1. pristine molybdenum (110) substrate, surface Mo atom (bonded to H and 10 Mo, and to P of the adsorbate; level with the adsorbate-free surface's top heavy atom; one of 3 alike) beside reacted PH3 (split into P (on Mo) and 3 × H (on Mo)), adsorbed at a surface density of 0.89 × 10¹⁴ per cm²: r2SCAN ΔSCF on r2SCAN+rVV10 geometries (remark: its lab check passed, but had no case like this; other products may be lower) core-level Mo 3d5/2 binding energy (from the Fermi level, calibrated to one measured line) 227.85 eV, core-level Mo 3d5/2 binding-energy shift (relative to the substrate's own line) -0.04 eV, initial-state part of the Mo 3d5/2 shift (relative to the substrate's own line) 0.02 eV, final-state (screening) part of the Mo 3d5/2 shift (relative to the substrate's own line) -0.06 eV